[HSE06] ErTmAg2Te4 in Cmm2 (remark: 4f levels left out): calculated direct gap E_g^dir = 1.45 eV, calculated E_g^SOC = 1.35 eV, calculated min. direct gap (incl. SOC) = 1.39 eV
[HSE06] Rb5O2Br in Cmcm: calculated direct gap E_g^dir = 1.67 eV, calculated E_g^SOC = 1.67 eV
[HSE06] barium uranate(IV) in Imma: calculated direct gap E_g^dir = 2.74 eV
[GW (G₀W₀@r2SCAN)] BaGeF6 in R-3m: calculated direct gap E_g^dir = 11.07 eV, spectral weight of the quasiparticle peak at the VBM = 0.81, quasiparticle weight at the conduction band minimum = 0.88, calculated E_g^SOC = 11.07 eV, calculated min. direct gap (incl. SOC) = 11.07 eV
[HSE06] La2ZrSe5 in Pnma: calculated direct gap E_g^dir = 1.42 eV, calculated E_g^SOC = 1.34 eV
[HSE06] In2HfF6 in P-3m1: calculated direct gap E_g^dir = 4.50 eV, calculated E_g^SOC = 3.88 eV, calculated min. direct gap (incl. SOC) = 4.49 eV
[HSE06] Ag2MgSnS4 in P-42m: calculated direct gap E_g^dir = 1.59 eV, calculated E_g^SOC = 1.58 eV, calculated min. direct gap (incl. SOC) = 1.58 eV
[r2SCAN+rVV10] BiIn2Se4I in Pnma: calculated direct gap E_g^dir = 1.80 eV, calculated E_g^SOC = 1.40 eV
[r2SCAN] ErSbO4 in P21/c (remark: 4f levels left out): calculated direct gap E_g^dir = 3.40 eV, calculated E_g^SOC = 3.28 eV, calculated min. direct gap (incl. SOC) = 3.39 eV
[HSE06] Li16Nb2ON8 in R-3: calculated direct gap E_g^dir = 4.61 eV, calculated E_g^SOC = 4.53 eV
[HSE06] alpha-NiS in P63/mmc: calculated direct gap E_g^dir = 2.56 eV
[HSE06] Cs2CeTb2Se6 in C2/m (remark: 4f levels left out): calculated direct gap E_g^dir = 2.11 eV
[HSE06] BaAu2SiSeS3 in P1: calculated direct gap E_g^dir = 2.00 eV, calculated E_g^SOC = 1.56 eV, calculated min. direct gap (incl. SOC) = 1.95 eV
[HSE06] AgFe(CO3)2 in R-3: calculated direct gap E_g^dir = 2.69 eV
[HSE06] perovskite yttrium scandate: calculated direct gap E_g^dir = 6.33 eV, calculated E_g^SOC = 6.33 eV [experimental value: YScO3 (amorphous): band gap = 6.0 eV (film)]
[r2SCAN+rVV10] C16H12I2MnN8 in C2/c: calculated direct gap E_g^dir = 1.29 eV, calculated E_g^SOC = 1.17 eV
[HSE06] BaSnS2 in Pmc21: calculated direct gap E_g^dir = 1.24 eV, calculated E_g^SOC = 1.16 eV, calculated min. direct gap (incl. SOC) = 1.23 eV [experimental value: BaSnS2 (monoclinic, P21/c): band gap = 2.4 eV]
[r2SCAN+rVV10] RbSrGeCl5 in C2/c: calculated direct gap E_g^dir = 4.23 eV
[HSE06] PdIrVO6 in P-31c: calculated direct gap E_g^dir = 0.82 eV, calculated E_g^SOC = 0.55 eV, calculated min. direct gap (incl. SOC) = 0.66 eV
[r2SCAN] BaNb(PO4)2 in C2/m: calculated direct gap E_g^dir = 0.99 eV
[HSE06] Cs2Sc2NpS6 in C2/m: calculated direct gap E_g^dir = 3.01 eV
[HSE06] BaSrNI in R-3m: calculated direct gap E_g^dir = 2.36 eV, calculated E_g^SOC = 2.35 eV, calculated min. direct gap (incl. SOC) = 2.35 eV
[HSE06] CaCo2Mn4O12 in P1: calculated direct gap E_g^dir = 3.55 eV
[HSE06] LiMnSc4S8 in Cm: calculated direct gap E_g^dir = 1.19 eV